Calculated properties

DFT (r2SCAN) run on Sr2Bi3 (space group Pnna) finished: bulk modulus = 35 GPa